Simulation summary

v2-sregTM run on Ga4 N1 P2 Sb1 (Pmm2, #25) finished: density of states within about 0.2 eV of the Fermi level = 0.145 states/eV per atom
r2SCAN run on Ce2 In2 La1 (Imm2, #44), +1.6% uniaxial strain along [100] finished: density of states within about 0.2 eV of the Fermi level = 1.133 states/eV per atom, spin polarisation near the Fermi level = 51.29 %, largest spin moment on one atom = 0.936 μB
PBEsol run on Ag3 Ta5 (Cmm2, #35) finished: density of states within about 0.2 eV of the Fermi level = 0.875 states/eV per atom
r2SCAN run on Fe5 Pt1 (C2/m, #12), spins ferromagnetic finished: density of states within about 0.2 eV of the Fermi level = 0.444 states/eV per atom, spin polarisation near the Fermi level = -44.29 %, largest spin moment on one atom = 3.009 μB
HSE06 run on Sb1 Ti2 (P6₃/mmc, #194) finished: density of states within about 0.2 eV of the Fermi level = 0.865 states/eV per atom, shear modulus (Hill average) = 35.77 GPa, Young's modulus (Hill average) = 98.19 GPa, elastic constant C11 = 179.8 GPa, elastic constant C12 = 136.0 GPa, elastic constant C13 = 56.56 GPa
LDA run on Co2 Mn1 Ni4 Pd1 (Pmmm, #47) finished: density of states within about 0.2 eV of the Fermi level = 1.641 states/eV per atom, spin polarisation near the Fermi level = -14.22 %, largest spin moment on one atom = 1.759 μB
HSE06 run on As4 Ca2 Ir3 (P4mm, #99) finished: density of states within about 0.2 eV of the Fermi level = 0.264 states/eV per atom
PBEsol run on Au2 Ge1 La1 Sb1 (P4/nmm, #129) finished: density of states within about 0.2 eV of the Fermi level = 0.329 states/eV per atom
r²SCAN+rVV10 run on Cr1 Mn3 Ni2 (Amm2, #38), +2.4% biaxial strain in the (001) plane finished: density of states within about 0.2 eV of the Fermi level = 1.321 states/eV per atom, energy relative to the unstrained cell = 16.71 meV/atom, mean in-plane stress, positive in tension = 10.19 GPa
PBEsol run on CaRhFeAsP (Imm2), +0.75% shear strain between [010] and [001] (remark: doubtful: it relaxed to a cell whose proportions differ from the given one's by over 8%) finished: density of states within about 0.2 eV of the Fermi level = 0.485 states/eV per atom, energy relative to the unstrained cell = 0.162 meV/atom, shear stress = 0.471 GPa
v2-sregTM run on Nb5 Pb1 (Cmmm, #65), +1% biaxial strain in the (010) plane finished: density of states within about 0.2 eV of the Fermi level = 0.854 states/eV per atom
r²SCAN-L run on Ni1 Pd2 Ru1 Si4 (Pm, #6), +0.5% uniaxial strain along [010] finished: density of states within about 0.2 eV of the Fermi level = 0.243 states/eV per atom
rev-vdW-DF2 run on CuSiS2Se (C2/m), +2.4% biaxial strain in the (001) plane finished: density of states within about 0.2 eV of the Fermi level = 0.611 states/eV per atom, energy relative to the unstrained cell = 5.794 meV/atom, mean in-plane stress, positive in tension = 1.837 GPa
WC run on B2 NiTi (Pm3̄m, #221), at 16 GPa finished: density of states within about 0.2 eV of the Fermi level = 1.294 states/eV per atom, mean Fermi velocity = 3.652 10⁵ m/s
BEEF-vdW run on Ni3 O5 Sr2 (Immm, #71) finished: density of states within about 0.2 eV of the Fermi level = 0.458 states/eV per atom, spin polarisation near the Fermi level = -19.64 %, largest spin moment on one atom = 1.207 μB
r²SCAN+rVV10 run on ReCl₆ (rhenium(VI) chloride) (P3̄1m, #162), +2% biaxial strain in the (0001) plane finished: density of states within about 0.2 eV of the Fermi level = 0.509 states/eV per atom, spin polarisation near the Fermi level = 99.86 %, largest spin moment on one atom = 0.930 μB, energy relative to the unstrained cell = 1.778 meV/atom, mean in-plane stress, positive in tension = 0.770 GPa